Computed values

r2SCAN+rVV10 run on AgRh2O4 (space group R-3m) (remark: the magnetic order is undecided) finished: magnetic moment = 0.00 μB/atom
r2SCAN+rVV10 run on InAlSi2Se4S2 (space group I4/mcm) finished: magnetic moment = 0.00 μB/atom
r2SCAN meta-GGA run on Ir2Ga (space group Pm) finished: magnetic moment = 0.00 μB/atom
r2SCAN meta-GGA run on BaZrO2Te (space group P4mm) finished: magnetic moment = 0.00 μB/atom
GGA-PBEsol run on Mg5Pt6Tl (space group P4/mmm) finished: magnetic moment = 0.00 μB/atom
r2SCAN meta-GGA run on Co4Ni5Zn (space group Cmmm) finished: magnetic moment = 1.02 μB/atom
r2SCAN+rVV10 run on TbYSb2 (space group P4/mmm) (remark: 4f moments left out) finished: magnetic moment = 0.00 μB/atom
r2SCAN+rVV10 run on CsSc12Zr8B4S18 (space group Pmm2) finished: magnetic moment = 0.00 μB/atom
GGA-PBEsol run on Hf3GaB3Bi2 (space group P321) finished: magnetic moment = 0.00 μB/atom
r2SCAN meta-GGA run on CrTi23O48 (space group Cm) (remark: the magnetic order is undecided) finished: magnetic moment = 0.03 μB/atom
HSE06+D3 run on BiCuF8 (space group C2/m) finished: magnetic moment = 0.00 μB/atom
r2SCAN meta-GGA run on BaCo2(AsO4)2 (space group R-3) (remark: the magnetic order is undecided) finished: magnetic moment = 0.46 μB/atom
r2SCAN meta-GGA run on Hg2Al2C (space group R-3m) finished: magnetic moment = 0.00 μB/atom
r2SCAN+rVV10 run on Sr2MgF6 (space group I4/mmm) finished: magnetic moment = 0.00 μB/atom
HSE06 hybrid DFT run on SrTh3CN3 (space group R3m) finished: magnetic moment = 0.00 μB/atom
r2SCAN meta-GGA run on L12 VRh3 finished: magnetic moment = 0.00 μB/atom